Compound & Symmetry & Method & Remark & Energy of mixing from YSb and YAs in the Fm-3m structure [meV/atom] \\
\hline
tetragonal ordered YSb$_{0.5}$As$_{0.5}$ & P4/mmm & WC & doubtful: it includes the strain energy of another functional's geometry & 56.36 \\